DFT results

Q: What does SevenNet-l3i5 (machine-learned potential) give for TiNiSi (F-43m)?
A: The K$_0$ is 189 GPa.